Calculations on polar orthorhombic (Pca21) Hf0.5Zr0.5O2 ((111)-oriented film at +1% epitaxial strain, biaxial, one Hf16Zr16O64 special quasirandom structure, uniform switching through the t-phase) with HSE06 on r2SCAN+rVV10 geometries (remark: not checked against measurements) yield an activation barrier for ferroelectric switching of 56.3 meV per formula unit.

With PBE0-D3(BJ)/SMD//B3LYP-D4, we obtain for H3PO4-induced Si–N scission of Si(OSiH3)2(OH)-NHSiH3 (SiON cluster model) in water (extra explicit waters: 3, etchant: 1 M, mechanism: associative) (remark: this method missed its lab check; the change with temperature is unreliable; ωB97M-V's Si-N barriers are far below those from measured etch rates) a common logarithm of the transition-state theory (TST) rate per bond per second in 1 molar etchant at 80 °C of 5.1 and a common logarithm of the transition-state theory (TST) rate per bond per second in 1 molar etchant at 160 °C of 4.6.

With HSE06 hybrid DFT, we obtain for Cl on As's site in free-standing monolayer arsenene (buckled honeycomb) (remark: the same atoms are lower as another defect; such sites, shapes and spins missed their lab check) a net magnetic moment from spin at q = -1 of 1 μ_B, a shortest Cl–As interatomic distance at charge -1 of 2.22 angstrom and a net Bader charge of Cl in the -1 charge state of -0.53 e.

Calculations on OH⁻-induced rupture of the Si–C bond of Si(OH)3-CH2CH2SiH3 (a molecular model of SiC or SiCO) in aqueous media (extra explicit waters: 3, etchant: 1 M, mechanism: associative) with ωB97M-V/SMD//B3LYP-D4 (remark: this method missed its lab check) yield a Δ‡G at 25 °C (greatest increase from the reactants or any preceding local minimum) of 144.3 kJ/mol, a common logarithm of the transition-state theory (TST) rate per bond per second in 1 molar etchant at 25 °C of -12.5 and a log10 of the dilute-limit bimolecular TST rate constant per bond in M⁻¹ s⁻¹ at 25 °C of -10.1.

With a collision-limit estimate on CCSD(T)//PBE0-D3(BJ), we obtain for the gas-phase reaction [Ga(NH2)]2 → 2 Ga(NH2) (remark: not checked against measurements) an upper limit of log10 k∞ (k∞ in s⁻¹) at 200 °C of 8.9, an upper limit of log10 k∞ (k∞ in s⁻¹) at 300 °C of 10.5 and an upper limit of log10 k∞ (k∞ in s⁻¹) at 400 °C of 11.5.

With PBE0-D3(BJ)/SMD//B3LYP-D4, we obtain for Si(CH3)(OH)2–OSiH3 + H2SO4 (aqueous Si–O cleavage, low-k organosilicate cluster model) (microsolvated by 3 additional H2O, c(preassociated etchant) = 1 mol/L, associative path) (remark: this method missed its lab check; the change with temperature is unreliable) a log10 of the per-bond transition state theory rate in s⁻¹ at 80 °C with 1 M preformed etchant complex of -0.8 and a log10 of the per-bond transition state theory rate in s⁻¹ at 160 °C with 1 M preformed etchant complex of 0.0.

Calculations on SiMe3(NMe2) adsorbed on bare θ-TaN(0001), ending in Ta (undissociated, 1.12 molecules/nm²) with r2SCAN+rVV10 (remark: the surface is metastable, as it has a lower form; at best metastable, as a reacted form is lower in r2SCAN+rVV10) yield a q_ads (Bader, net) of -0.20 e and an adsorbate-induced work-function shift, Δφ of -1.84 eV.

Calculations on reacted SF6 (split into F4S (with no bond to the surface) and 2 × F (on Ti)) on TiN(111), with a full layer of O in the places of the next N, and H on one O in three (coverage 1.08 per nm²) with r2SCAN on r2SCAN+rVV10 geometries (remark: an idealized termination; other products may be lower) yield a work function after adsorption of 4.85 eV.

With B2GP-PLYP-D3(BJ)//ωB97X-D3(BJ), we obtain for the gas-phase dissociative ionization e⁻ + InEt2Cl → InEtCl + C2H5⁺ + 2 e⁻ (remark: not checked against measurements) a thermodynamic energy threshold E_thr at 0 K of 10.41 eV.

With PBE0-D3(BJ)//ωB97X-D3(BJ), we obtain for gaseous AgI (name: silver monoiodide) (remark: not checked against measurements; probably a little low, as the bonds to iodine come out too short) an electron affinity at the fixed neutral geometry of 1.45 eV and a vertical electron detachment energy of the anion of 1.63 eV.

Calculations on polar Pca2₁ HfO2 containing Gd on 6.25% of cation sites together with compensating O-site vacancies on 1.56% of O sites ((111) film, +3% biaxial strain, Hf30Gd2O63 SQS cell, single domain, axis 1 = long axis, axis 3 ∥ P (fluorite reference)) with DFT-LDA (remark: not checked against measurements) yield an elastic stiffness coefficient c44 (Voigt notation) of 77 GPa, an elastic stiffness coefficient c55 (Voigt notation) of 46 GPa and an elastic stiffness coefficient c66 (Voigt notation) of 86 GPa.

Calculations on zinc blende AlN with Gd on 16.7% of the cation sites (stress-free, one quasi-random Al40Gd8N48 cell) with r2SCAN+rVV10 (remark: not checked against measurements) yield a unit-cell dimension a of 4.519 angstrom.